formula & space group & case & method & nearest-neighbor Zr-N distance (charge state +1) [angstrom] & zirconium displacement from the lattice site in the +1 charge state [angstrom] & nearest-neighbor Zr-N distance (charge state 0) [angstrom] & zirconium displacement from the lattice site in the 0 charge state [angstrom] & nearest-neighbor Zr-N distance (charge state -1) [angstrom] & zirconium displacement from the lattice site in the -1 charge state [angstrom] \\
\hline
GaAl7N8 & Cm & Zr on Ga's site, an ordered alloy & HSE06 & 2.03 & 0.07 & 2.04 & 0.23 & 2.13 & 0.37 \\